When monoclinic Au<sub>10</sub>CdSn [C2] (-1.5% (001) biaxial strain) is calculated with SevenNet-l3i5 (machine-learned potential), the strain energy is 1.413 meV atom⁻¹ and the direction-averaged in-plane stress σ<sub>ip</sub> (positive for tension) is -0.750 GPa. We ran DFT-PBE on tetragonal Ba<sub>2</sub>HgFeS<sub>4</sub> [P4/mmm] (-0.5% (110) biaxial strain) (remark: doubtful: it includes the strain energy of another functional's geometry) and found that its strain energy is 4.606 meV atom⁻¹. When orthorhombic Sn<sub>2</sub>SSe [Amm2] (-3% equibiaxial strain in (001), other strain components zero) is calculated with rev-vdW-DF2, the strain energy is 20.10 meV atom⁻¹ and the direction-averaged in-plane stress σ<sub>ip</sub> (positive for tension) is -4.320 GPa. We ran DFT-PBEsol on rutile-type zirconia (+1.2% (001) biaxial strain) and found that its strain energy is 3.501 meV atom⁻¹ and its direction-averaged in-plane stress σ<sub>ip</sub> (positive for tension) is 3.940 GPa. When tetragonal ZrCd<sub>2</sub> [I4/mmm] (+3% equibiaxial strain in (001), other strain components zero) is calculated with PET-OMAD-S (machine-learned potential), the strain energy is 19.07 meV atom⁻¹ and the direction-averaged in-plane stress σ<sub>ip</sub> (positive for tension) is 4.607 GPa. We ran SevenNet-0 (machine-learned potential) on NdPd2Si2 [I4/mmm, No. 139] ((001) in-plane biaxial strain of +2.4%) and found that its strain energy is 8.046 meV atom⁻¹ and its direction-averaged in-plane stress σ<sub>ip</sub> (positive for tension) is 2.900 GPa. When monoclinic Zr<sub>2</sub>Ti<sub>3</sub>N<sub>5</sub> [C2/m] (-0.75% (001) biaxial strain) is calculated with PET-OMAD-S (machine-learned potential), the strain energy is 1.751 meV atom⁻¹ and the direction-averaged in-plane stress σ<sub>ip</sub> (positive for tension) is -3.652 GPa. When H2CdO2 [P-3m1] (+0.5% biaxial strain in the (0001) plane) is calculated with MACE-MPA-0+D3(BJ) (machine-learned potential), the strain energy is 0.225 meV atom⁻¹ and the direction-averaged in-plane stress σ<sub>ip</sub> (positive for tension) is 0.711 GPa. When MgZn3O4 [Cm] (+3% uniaxial strain along [001], other dimensions held) is calculated with rigid-ion Morse (force field), the strain energy is 6.432 meV atom⁻¹ and the σ<sub>uniaxial</sub> (tensile > 0) is 5.785 GPa. We ran SevenNet-l3i5+D3(BJ) (machine-learned potential) on monoclinic ZrTi<sub>3</sub>O<sub>8</sub> [P2/m] (-1% (010) biaxial strain) and found that its strain energy is 2.319 meV atom⁻¹ and its direction-averaged in-plane stress σ<sub>ip</sub> (positive for tension) is -3.359 GPa. When rock-salt TiN [Fm-3m] (-1.5% biaxial strain in the (001) plane) is calculated with GFN1-xTB (tight binding), the strain energy is 4.479 meV atom⁻¹ and the direction-averaged in-plane stress σ<sub>ip</sub> (positive for tension) is -6.147 GPa. When WMoS4 [P-3m1] (-1% biaxial strain in the (0001) plane) is calculated with GFN1-xTB (tight binding), the strain energy is 2.349 meV atom⁻¹ and the direction-averaged in-plane stress σ<sub>ip</sub> (positive for tension) is -2.219 GPa. We ran DFT-PBEsol on monoclinic SiGe<sub>5</sub>N<sub>8</sub> [Pm] (sheared by +0.75% between the [010] and [001] axes) and found that its strain energy is 0.150 meV atom⁻¹ and its shear stress σ<sub>s</sub> is 0.535 GPa. We ran DFT-PBEsol on monoclinic Ge<sub>3</sub>SiO<sub>8</sub> [P2] (-2.25% equibiaxial strain in (100), other strain components zero) and found that its strain energy is 19.22 meV atom⁻¹ and its direction-averaged in-plane stress σ<sub>ip</sub> (positive for tension) is -15.58 GPa. We ran PBEsol+D3(BJ) on cubic indium phosphide [F-43m] (-0.5% (001) biaxial strain) and found that its strain energy is 0.353 meV atom⁻¹ and its direction-averaged in-plane stress σ<sub>ip</sub> (positive for tension) is -0.450 GPa. When tetragonal Ba<sub>2</sub>TiSnO<sub>6</sub> [P4/mmm] (-2.25% (001) biaxial strain) is calculated with PET-OMat-S (machine-learned potential), the strain energy is 13.66 meV atom⁻¹ and the direction-averaged in-plane stress σ<sub>ip</sub> (positive for tension) is -7.342 GPa. When trigonal Cd<sub>6</sub>S<sub>3</sub>SeTe<sub>2</sub> [P3m1] (+3% (0001) biaxial strain) is calculated with Stillinger-Weber (force field), the strain energy is 15.48 meV atom⁻¹ and the direction-averaged in-plane stress σ<sub>ip</sub> (positive for tension) is 2.881 GPa. When hexagonal MgS (magnesium sulfide) [P6<sub>3</sub>mc] (-1.2% (0001) biaxial strain) is calculated with PBE+D3, the strain energy is 2.117 meV atom⁻¹ and the direction-averaged in-plane stress σ<sub>ip</sub> (positive for tension) is -1.237 GPa. We ran SevenNet-0 (machine-learned potential) on trigonal Cd<sub>2</sub>ZnS<sub>2</sub>Se [P3m1] (+1.2% [11-20] uniaxial strain) and found that its strain energy is 0.518 meV atom⁻¹ and its σ<sub>uniaxial</sub> (tensile > 0) is 0.545 GPa. When monoclinic MgZnO<sub>2</sub> [Cm] (sheared by +4.5% between the [100] and [010] axes) is calculated with DFT-r2SCAN, the strain energy is 3.379 meV atom⁻¹ and the shear stress σ<sub>s</sub> is 2.088 GPa. When SnSi5 [P3m1] (-0.5% biaxial strain in the (0001) plane) is calculated with GFN1-xTB (tight binding), the strain energy is 0.592 meV atom⁻¹ and the direction-averaged in-plane stress σ<sub>ip</sub> (positive for tension) is -0.784 GPa. We ran SevenNet-l3i5 (machine-learned potential) on rhombohedral Li<sub>2</sub>MnTa<sub>3</sub>O<sub>8</sub> [R3m] (+2% [0001] uniaxial strain) and found that its strain energy is 1.308 meV atom⁻¹ and its σ<sub>uniaxial</sub> (tensile > 0) is 1.764 GPa. We ran DFT-PBE on trigonal Zn<sub>2</sub>SSe [P3m1] (uniaxial [11-20] strain of +2%, laterally clamped) and found that its strain energy is 2.557 meV atom⁻¹ and its σ<sub>uniaxial</sub> (tensile > 0) is 1.992 GPa. We ran PET-OMat-S (machine-learned potential) on trigonal GeSi<sub>2</sub>C<sub>2</sub>Sn [P3m1] (+1.5% (0001) biaxial strain) and found that its strain energy is 4.758 meV atom⁻¹ and its direction-averaged in-plane stress σ<sub>ip</sub> (positive for tension) is 3.171 GPa.